Within WC, tetragonal YNiGe (No. 129) is found to have a DOS near EF (about ±0.2 eV) of 0.900 states/eV per atom.
tetragonal BSi2Bi (No. 122) was studied in DFT (PBEsol), where its DOS near EF (about ±0.2 eV) equals 0.166 states/eV per atom, its GH equals 50.49 GPa, its isotropic Young's modulus in the Voigt–Reuss–Hill (VRH) scheme equals 127.3 GPa, its elastic modulus C11 equals 146.4 GPa, its elastic modulus C12 equals 54.65 GPa and its elastic modulus C13 equals 66.87 GPa.
Within hybrid DFT (HSE06), rhombohedral Au3GaAlSb5 (No. 160) (on the lattice of In3GaAlSb5) is found to have a DOS near EF (about ±0.2 eV) of 0.503 states/eV per atom.
Within DFT (PBEsol), hexagonal ordered CsCd0.5Hg0.5Sb (No. 187) (on the lattice of Rb2CdHgSb2) is found to have a DOS near EF (about ±0.2 eV) of 0.037 states/eV per atom.
Within OFR2, anti-CdI2-type ditantalum carbide is found to have a DOS near EF (about ±0.2 eV) of 0.243 states/eV per atom.
orthorhombic Lu2Rh2Sb (No. 71) was studied in DFT (LDA), where its DOS near EF (about ±0.2 eV) equals 0.435 states/eV per atom.
Within DFT (LDA), rhombohedral Nb2V3Fe (No. 166) (+3% biaxial strain in the (0001) plane, other dimensions held) is found to have a DOS near EF (about ±0.2 eV) of 1.039 states/eV per atom.
WRu3Si2 (P4/mmm) was studied in v2-sregTM, where its DOS near EF (about ±0.2 eV) equals 0.356 states/eV per atom.
tetragonal CdVPd2 (No. 123) was studied in optB86b-vdW, where its DOS near EF (about ±0.2 eV) equals 0.754 states/eV per atom and its mean Fermi velocity ⟨vF⟩ equals 3.897 10⁵ m/s.
hexagonal HfAgNiAl (No. 186) was studied in AM05, where its DOS near EF (about ±0.2 eV) equals 0.580 states/eV per atom.
Re3Si4 (I4/mmm) (at 16 GPa) was studied in hybrid DFT (HSE06), where its DOS near EF (about ±0.2 eV) equals 0.296 states/eV per atom.
SrTaN2 (R-3m) was studied in HSEsol+SOC, where its DOS near EF (about ±0.2 eV) equals 0.277 states/eV per atom and its mean Fermi velocity ⟨vF⟩ equals 6.775 10⁵ m/s.